{"compound": "Al3SbBr6", "space_group": "P63", "system": "Zn on Al's site", "method": "the study of a defect (r2SCAN+rVV10, against HSE06's band edges, with one trapped carrier's self-interaction removed)", "E_form (mid-gap Fermi level, growth conditions favoring the defect) [eV]": 0.10}
{"compound": "MgBe2N2", "space_group": "#164", "system": "start: r²SCAN", "method": "G₀W₀@r2SCAN", "smallest direct energy gap from single-shot GW with r²SCAN orbitals and eigenvalues [eV]": 7.38, "smallest vertical gap minus band gap by single-shot GW on r2SCAN orbitals [eV]": 1.16}
{"compound": "CuSiAsS", "space_group": "R3m", "method": "HSE06", "magnetic moment [Bohr magnetons per atom]": 0.00}
{"compound": "Mg8Ni7ZnBi8", "space_group": "#216", "method": "r2SCAN+rVV10", "magnetic moment [Bohr magnetons per atom]": 0.00}